## the reaction cyclo[CH(SiI3)CHCHCHCH]* → cyclo[CH(SiI2)CHCHCHCH]* + I* on Ni/Si-terminated NiSi(010) (axes b < a < c)
harmonic transition-state theory on rev-vdW-DF2 results
remark: this method missed its lab check on barriers; a bond is so stretched that an adsorbate may be little more than its pieces
log10 of the reverse reaction rate per site in s⁻¹ at unit coverages and 300 °C: -4.6

## MoOBr* → MoBr* + O* elementary reaction on Si-terminated Mo₃Si ((110) facet) with an O precoverage of 8.9 per nm², 1.35 nm² cell
harmonic transition-state theory on RPBE//rev-vdW-DF2 results
remark: the surface itself rearranges; the layer rearranges into a lower form than its reference; the layer has a lower arrangement that the search missed; the layer rearranges into a higher form than its reference, and a lower one may exist
log10 of the reverse reaction rate per site in s⁻¹ at unit coverages and 300 °C: 5.5

## reaction RhCp(CO)2* → Rh(CO)2* + (Cp)* on Rh(100)
harmonic transition-state theory on rev-vdW-DF2 results
remark: this method missed its lab check on barriers
log10 of the reverse reaction rate per site in s⁻¹ at unit coverages and 300 °C: 3.1
log10 of the reactive sticking probability at 300 °C: 0.0

## surface reaction CH₃CH₂I_ads → CH₂CH₂I_ads + H_ads on Ru(0001) with 4.9 × 10¹⁴ cm⁻² of preadsorbed I, 1.02 nm² cell
harmonic transition-state theory on r²SCAN+rVV10//rev-vdW-DF2 results
remark: the same calculation in rev-vdW-DF2 missed its lab check on clean surfaces' barriers; an adsorbed state may be short-lived
log10 of the reverse reaction rate per site in s⁻¹ at unit coverages and 300 °C: 7.9

## reaction Ir(C2H4)(Cp)* → Ir(C2H4)* + (Cp)* on Ir(100)
harmonic transition-state theory on RPBE//rev-vdW-DF2 results
log10 of the reverse reaction rate per site in s⁻¹ at unit coverages and 300 °C: -0.8